First-principles data

breakup of the free negative ion ReF3⁻ into ReF2⁻ and F fragments; ωB97M-V//ωB97X-D3(BJ) (remark: not checked against measurements); ΔE_diss(0 K): 4.62 eV
gaseous Co(hfac)2, hfac: hexafluoroacetylacetonato; ωB97M(2)//PBE0-D3(BJ); energy of the doublet relative to the quartet: 10.3 kJ/mol
W in place of one Al atom 4.1 Å below the Al/Co-terminated CoAl(110) surface; r2SCAN+rVV10 on rescaled rev-vdW-DF2 geometries (remark: the same calculation in rev-vdW-DF2 missed its lab check on pure metals; the slab may have a lower magnetic state); substitution energy of W for Al relative to bulk W and bulk Al: 1.86 eV
gas-phase reaction Si(nPr)Cl3 + H2O → Si(nPr)Cl2(OH) + HCl; PBE0-D3(BJ) (remark: not checked against measurements; the barrier from the reactants' complex may be much higher); enthalpy of activation at 298 K (one step, relative to separated reactants): 70.2 kJ/mol; single-step activation entropy from isolated reactants at T = 298 K, p = 1 bar: -159 J/(mol K)
SiCl4 + bare rutile TiO2(110) system, coverage 0.87 per nm², intact; HSE06-D3//r2SCAN+rVV10 (remark: not checked against measurements; depends on the slab's thickness; at best metastable, as a reacted form is lower in r2SCAN+rVV10); adsorption energy, negative when adsorption is favourable: -0.93 eV
ZnO (wurtzite), Sr content 25% of cation sites, stress-free, one quasi-random Zn36Sr12O48 cell; r2SCAN+rVV10 (remark: not checked against measurements); unit-cell edge length a: 3.394 Å; c-axis lattice parameter: 5.352 Å
β-Si3N4 (#176), N-site P, on the N site with 3 Si neighbours at a mean 1.73 Å, net spin 0 μB at charge +2 and 1 μB at charge +1; r2SCAN + one-dimensional multiphonon theory with HSE06 coupling (remark: one charge is never the lowest (negative U); such values missed their lab check badly, and real capture can be far faster); direct nonradiative multiphonon hole capture cross section at T = 300 K, initial charge state +1: 1.5e-19 cm²
hexagonal Ru (#194), unsupported 0.64-nm-thick nanosheet with (0001) faces, made, 3 atomic layers, with 7.9 Cl atoms/nm² adsorbed in an ordered layer on the top face; r²SCAN (remark: this method missed its lab check on elements' work functions); WF (avg. of top and bottom faces): 5.20 eV
hydrogen–fluorine neutral-atom pair in isolation, lowest electronic state found; scalar-relativistic r2SCAN; HOMO eigenvalue at an interatomic distance of 0.25 Å: -12.10 eV; HOMO eigenvalue at an interatomic distance of 0.3 Å: -11.89 eV; HOMO eigenvalue at an interatomic distance of 0.35 Å: -11.72 eV; HOMO eigenvalue at an interatomic distance of 0.4 Å: -11.56 eV; HOMO eigenvalue at an interatomic distance of 0.45 Å: -11.41 eV; HOMO eigenvalue at an interatomic distance of 0.5 Å: -11.26 eV
interstitial H near the interface of nitrided SiO2 on 4H-SiC(11-20), 3.8 Å into the 4H-SiC from interface 2, bonded to 1 C + 1 Si at charge +1, bonded to 3 Si at charge -1; HISS (remark: one site in one model; the same calculation in HSE06 missed its lab check); effective correlation energy U_eff at charge state 0: -1.40 eV
amorphous In-Ga-Zn oxide (In:Ga:Zn = 2:2:1), O atom (of those within 4 Å) whose 1s level changes most at interstitial H (charge -1); LAK ΔSCF on r2SCAN geometries (remark: not checked against measurements; a learned potential made the glass; without the cell's charged background, about 0.2 eV higher per unit of positive charge; some sites aren't minima in HSE06; some sites include a lasting rearrangement of the glass; most sites probably have a lower form); mean shift in O 1s core-electron binding energy (ΔCEBE) across 32 sites, measured from the oxygen average in the defect-free film: -0.39 eV; O 1s chemical shift with respect to the average O 1s binding energy in the defect-free film, lowest of 32 sites: -1.00 eV; O 1s chemical shift with respect to the average O 1s binding energy in the defect-free film, highest of 32 sites: 0.80 eV; mean O 1s binding-energy shift of the 3 sites coordinated by 2 In and 1 Ga, referenced to the mean for O in the defect-free film: -0.57 eV; mean O 1s binding energy of the 3 sites bound to 3 In minus that of all O atoms in the defect-free film: -0.63 eV; mean O 1s binding-energy shift of the 3 sites coordinated by 3 In and 1 Ga, referenced to the mean for O in the defect-free film: -0.24 eV
surface step H2* + Br* → HBr* + H* over Si-terminated TaSi2(10-12); optB88-vdW//rev-vdW-DF2 (remark: not checked against measurements); reaction energy with each species adsorbed separately: 0.92 eV